DFT results

1. Rh2CuSi [Fm-3m]: r2SCAN interband imaginary permittivity ε″ at 3 eV 11, interband imaginary permittivity ε″ at 5 eV 5.8
2. BaLaAu10 [Pmmm]: r2SCAN interband imaginary permittivity ε″ at 3 eV 8.3, interband imaginary permittivity ε″ at 5 eV 6.0